First-principles data

We ran MACE-MPA-0 (machine-learned potential) on As substituting for N in Mg2NF (space group I41/amd) (1 in 10) and found that its substitutional energy is 2.68 eV.

When Ag2FeSnSe2S2 (space group Pc, #7) is calculated with DFT (PBEsol) (remark: not the ground state), the volume is 23.5 Å3/atom.